compound & space group & system & method & remark & highest Γ-point phonon frequency [1/cm] \\
\hline
tetragonal ordered CdSe$_{0.5}$Te$_{0.5}$ & P$\bar{4}$m2, #115 & uniaxial strain ∥ [100]: +1% & Stillinger-Weber (force field) & without LO-TO splitting & 241 \\
monoclinic Cd$_2$Hg$_2$Se$_3$S & Pm, #6 & - & SevenNet-0 (machine-learned potential) & without LO-TO splitting & 239 \\
rhombohedral ordered ScAs$_{0.5}$Sb$_{0.5}$ & R$\bar{3}$m, #166 & - & MACE-MPA-0 (machine-learned potential) & without LO-TO splitting & 241 \\
CeIr3B & Pm-3m & - & SevenNet-l3i5 (machine-learned potential) & without LO-TO splitting & 342 \\
tetragonal Ru$_2$NiAl$_2$ & I4mm, #107 & - & PET-OMat-S (machine-learned potential) & without LO-TO splitting & 322 \\
Sr4PdCuZn2 & P-6m2 & - & rVV10 & without LO-TO splitting & 187 \\
MgLa2CoC & P4/mmm & - & HSE & without LO-TO splitting & 655 \\
orthorhombic V$_2$TiReS$_8$ & Pmm2, #25 & - & rVV10 & without LO-TO splitting & 428 \\
Cu2CdGeSe2Te2 & C2 & - & MACE-MPA-0 (machine-learned potential) & without LO-TO splitting & 218 \\
orthorhombic LaZnGa & Ima2, #46 & - & PET-OMat-S (machine-learned potential) & without LO-TO splitting & 183 \\
trigonal Ca$_2$PbI$_6$ & P$\bar{3}$1m, #162 & - & rev-vdW-DF2 & without LO-TO splitting & 187 \\
monoclinic Ba$_3$Ca$_3$CdAu$_4$ & Cm, #8 & - & PET-MAD-S 1.6 (machine-learned potential) & without LO-TO splitting & 197 \\
hexagonal Mn$_5$Ni & P$\bar{6}$2m, #189 & - & GGA-PBEsol & without LO-TO splitting & 303 \\
Cr4Zn2CAs & P-3m1 & - & PET-OMat-S (machine-learned potential) & without LO-TO splitting & 684 \\
rhombohedral Cd$_3$Zn$_2$Se$_2$Te$_3$ & R3m, #160 & - & MACE-MPA-0+D3(BJ) (machine-learned potential) & without LO-TO splitting & 210 \\
cubic uranium trisilicide & Pm$\bar{3}$m, #221 & +1.5% isotropic strain within the (001) plane & r²SCAN & without LO-TO splitting & 305 \\